## spinel LiTi2O4 [Fd-3m, cubic]
vdW-DF2 results
spin moment of Ti: 0.00 μB

## CsCl-type TiCo
MS2 results
spin moment of Ti: 0.19 μB
spin moment of Co: 1.27 μB

## perovskite YTiO3 [Pnma]
PBE0 results
spin moment of Ti: 0.67 μB
expt.: ordered moment 0.77 μB (powder, for Ti, low temperature, neutron diffraction)

## CdI2-type titanium dichloride
vdW-DF3-opt2 results
spin moment of Ti: 0.00 μB

## Na2Ti2Sb2O [I4/mmm, tetragonal]
revPBE results
spin moment of Ti: 0.39 μB

## gamma titanium aluminide
OFR2 results
spin moment of Ti: 0.00 μB

## TiOCl [Pmmn]
vdW-DF2 results
spin moment of Ti: 0.64 μB

## β-Ti3Au
vdW-DF-cx results
spin moment of Ti: 0.00 μB

## titanium oxybromide [Pmmn, orthorhombic]
BLYP results
remark: it relaxed far from the starting structure
spin moment of Ti: 0.63 μB

## TiCoSn [F-43m]
PBE+D3 results
spin moment of Ti: 0.25 μB
spin moment of Co: 0.32 μB

## eta-carbide-type Ti4Ni2O
MS2 results
spin moment of Ti: 0.30 μB
spin moment of Ni: 0.27 μB

## Ti2Ga [P63/mmc, hexagonal]
hybrid DFT (HSE06) results
spin moment of Ti: 1.36 μB

## α-TiPt
rev-vdW-DF2 results
spin moment of Ti: 0.00 μB

## TiMn2 [P63/mmc]
B3LYP results
spin moment of Ti: 0.76 μB
spin moment of Mn: 3.67 μB

## TiFe [Pm-3m]
BLYP results
spin moment of Ti: 0.00 μB
spin moment of Fe: 0.00 μB

## titanium dibromide [P-3m1, trigonal]
r2SCAN+U+rVV10 results
spin moment of Ti: 1.61 μB